Computed values

[linear response in r2SCAN] Tc₅Si₃ in I4/mcm, tetragonal, spin-orbit: if heavy: EPC constant λ = 1.04
[linear response in r2SCAN] BeHfTe in Cmcm, orthorhombic: EPC constant λ = 0.24
[linear response in r2SCAN] Li₂Pd₂H₃ in P4/mmm, tetragonal, spin-orbit: if heavy: EPC constant λ = 0.64
[linear response in r2SCAN] MnP-type palladium monosilicide in Pnma, orthorhombic, spin-orbit: if heavy: EPC constant λ = 0.36